compound & space group & theory & remark & energy of mixing from Pd3Au3In2 and Cu3Au3In2 in the Pmmm structure [meV/atom] \\
\hline
intermetallic Cu$_5$PdAu$_6$In$_4$ & Fmmm & BLYP & doubtful: it includes the strain energy of another functional's geometry & -0.521 \\